Computed values

According to HSE06+D3, rhombohedral SnCdI4 (No. 166) has a calculated minimum vertical gap between the valence and conduction bands of 2.49 eV, a calculated band gap including spin-orbit coupling of 2.05 eV, a mass per unit volume of 5.64 g/cm³ and a formation energy ΔE_cp relative to the most competing phases of 10 meV/atom.

According to r²SCAN+U, rhombohedral MoYF6 (No. 148) has a maximum atomic magnetic moment μ_max of 1.76 μB, a μ_0M of 0.00 T and an energy of the lowest non-ferromagnetic order relative to the ferromagnetic state of -1 meV per magnetic atom.

According to anisotropic Eliashberg theory in PBEsol, orthorhombic Ni5CaSi2 (No. 71) has an anisotropic Eliashberg T_c of 0.0 K.

According to r2SCAN, the (210) surface plane of tetragonal Co4Fe (No. 87) has a surface energy of 2.66 J/m².